First-principles data

When MeOH adsorbed on bare Re(0001) (coverage 0.95 per nm², intact) is calculated with RPBE, the shortest O_ads–Re_surf bond distance is 2.44 Å.